| Crystal | Symmetry | System | Theory | Remark | Result |
|---|---|---|---|---|---|
| substrate-free ZrO₂ film with a thickness of 6 cation layers, cut parallel to the (001) plane of the polar Pca21 crystal | - | polar axis c, at -1.5% biaxial strain, with 1 × (OH⁻ added on the positive face and H⁺ added on the negative face) per 26 Å² cell | PBEsol on r2SCAN+rVV10 geometries | not checked against measurements; rough, as the bare film leaves this phase | reaction energy relative to the bare film per pair of charges added to the surfaces, with uptake of H₂O (negative if favorable) -1.049 eV |
| clean Ir(111) surface | - | Cl atom (bonded to Zr, and to Ir of the surface; one of 3 alike) of intact adsorbed ZrCl4, coverage 0.98 per nm² | r2SCAN ΔSCF on r2SCAN+rVV10 geometries | not checked against measurements | Cl 2p3/2 binding energy plus the adsorbate-free surface's work function minus the 2p3/2 binding energy of Cl bonded to Zr in gaseous ZrCl₄ -2.18 eV; initial-state contribution to the Cl 2p3/2 core-level shift relative to Cl bonded to Zr in gas-phase ZrCl₄, with the work function of the adsorbate-free surface added 0.46 eV; final-state term of ΔBE(Cl 2p3/2) vs. Cl bonded to Zr in gas-phase ZrCl₄, after adding the work function Φ of the adsorbate-free surface -2.64 eV |
| (2×1)-reconstructed Si₀.₅Ge₀.₅(100) with each dimer atom capped by one Cl | - | reaction Ge2H6 → GeH2(GeH3)* + H*, 1.22 nm² cell | optB88-vdW//r2SCAN+rVV10 | not checked against measurements; one random arrangement of the alloy | final-state energy with products adsorbed, relative to reactants at infinite separation 0.10 eV |
| Rh | Fm-3m | randomly placed Si atoms on Rh sites, 2.9 per 100 lattice sites | GGA-PBEsol | - | DOS at EF 1.2 states/(eV atom) |
| Ta | Im-3m | under a constant hydrostatic pressure of 4 GPa, in shear on (112) along [-1-11], other stresses relaxed, stress and strain counted from the hydrostatic state | r²SCAN | - | lowest vibrational frequency of a small supercell strained 10.5% in shear (rigid translations removed, imaginary shown as negative) 1.34 THz; lowest vibrational frequency of a small supercell strained 14% in shear (rigid translations removed, imaginary shown as negative) 0.84 THz |
| gaseous Ni(CO)(N2) | - | name: carbonyl(dinitrogen)nickel | binary-encounter-Bethe (BEB) theory on Hartree-Fock orbitals with an ωB97M-V threshold | not checked against measurements; its ionization threshold is unsure; Hartree-Fock's electronic state may differ from DFT's | total EI cross section (8 eV) 0.0569 Å²; total EI cross section (10 eV) 0.231 Å²; total EI cross section (12 eV) 0.542 Å²; total EI cross section (15 eV) 1.08 Å²; total EI cross section (20 eV) 2.16 Å²; total EI cross section (30 eV) 4.63 Å² |
| bare Ru(0001) | - | reaction Hf(NMe2)4 → C8H23HfN4* + H* (by C-H scission; Hf(NMe2)4 = tetrakis(dimethylamido)hafnium) at a full inhibitor layer of hexafluoroacetylacetone (enol) (bound by Hhfac → C5HO2F6* + ½ H2; 2.5 per nm²), 1.57 nm² cell | optB88-vdW//r2SCAN+rVV10 | not checked against measurements; a product has no bond to the surface, and might desorb; the inhibitors move aside, over an unknown barrier | final-state energy with products adsorbed, relative to reactants at infinite separation -1.45 eV |
| gas-phase DEA reaction C₂H₆ + e⁻ → C₂H₅ + H⁻ | - | parent molecule: ethane | PBE0-D3(BJ)//ωB97X-D3(BJ) | not checked against measurements | thermochemical reaction threshold ΔE(0 K) 3.54 eV |
| reaction MoCp2* + O* → Mo(cyclo[CCHCHCHCH])(Cp)* + OH* on Mo(110) | - | - | optB88-vdW//rev-vdW-DF2 | this method puts whole depositions too far uphill | reaction energy at infinite separation of the adsorbed species 0.47 eV |
| gas-phase ligand exchange Rh(C2H4)2Cp + AlH3 → RhH(C2H4)2 + AlH2Cp | - | - | PBE0-D3(BJ)//ωB97X-D3(BJ) | not checked against measurements | enthalpy change of the reaction at 298 K 73.9 kJ/mol |
| CO adsorbed on fluorinated monoclinic HfO2(001), with 7.6 bridging F per nm² | - | coverage 0.95 per nm², intact | RPBE-D3//r2SCAN+rVV10 | not checked against measurements; one of several forms of this termination; the surface is metastable, as it has a lower form | adsorption energy E_ads (negative = exothermic) -0.42 eV |
| wurtzite GaN with In on 25% of the cation sites | - | stress-free, one quasi-random Ga36In12N48 cell | LDA | not checked against measurements | lattice constant a 3.239 Å; lattice constant c 5.267 Å |